Simulation summary

Within PET-OMAD-S (machine-learned potential), Mg4SSeTe2 (Pm) is found to have a ΔE vs. Pmm2 order of -9.281 meV atom⁻¹.

Within PBE+D3(BJ), niobium tungsten sulfide (NbW₃S₈) (Cmcm) is found to have a ΔE vs. Pmm2 order of -4.293 meV atom⁻¹.

ordered WS₁.₅Se₀.₅ (P2/m) was studied in HSE06 hybrid DFT (remark: doubtful: it includes the strain energy of another functional's geometry), where its ΔE vs. Pmm2 order equals -1.119 meV atom⁻¹.

Within PET-MAD-S 1.6 (machine-learned potential), KLaTi2O6 (P4/mmm) is found to have a ΔE vs. Pmm2 order of 15.45 meV atom⁻¹.

Within PET-OMAD-S (machine-learned potential), ordered In₀.₂₅Ga₀.₂₅Al₀.₅N (P1) is found to have a ΔE vs. Pmm2 order of 1.712 meV atom⁻¹.

ordered MoS₁.₅Se₀.₅ (Pmn2₁) was studied in r²SCAN+rVV10 (remark: doubtful: it includes the strain energy of another functional's geometry), where its ΔE vs. Pmm2 order equals -2.275 meV atom⁻¹.

ordered Ga₀.₇₅Al₀.₂₅As₀.₂₅P₀.₅Sb₀.₂₅ (Aem2) was studied in DFT-LDA (remark: doubtful: it includes the strain energy of another functional's geometry), where its ΔE vs. Pmm2 order equals -12.68 meV atom⁻¹.